Within TASK on r2SCAN geometries, 4H-SiC (P63mc) with a substitutional S concentration of 1.3×10²¹/cm³ (2.78% of Si lattice sites) (ordered neutral dopants, h site next to 4 C, undoped-host r2SCAN lattice, site symmetry Cs, no SOC) (remark: not checked against measurements; another form is close in energy, and other methods may prefer it; the conduction band edge is ill-defined) is found to have a change in energy on doping of the fourth-lowest level of the split conduction band edge of 0.582 eV and a spectral weight of the fourth-lowest level into which the conduction band edge splits of 17 %.
Within LAK on r2SCAN geometries, 4H-SiC (P63mc) with a substitutional S concentration of 3.0×10²¹/cm³ (6.25% of Si lattice sites) (neutral dopant in a periodic supercell, quasi-cubic site with 4 C neighbors, undoped r2SCAN lattice parameters, C_s site symmetry, without SOC) (remark: not checked against measurements) is found to have a change in energy on doping of the fourth-lowest level of the split conduction band edge of 0.227 eV and a spectral weight of the fourth-lowest level into which the conduction band edge splits of 13 %.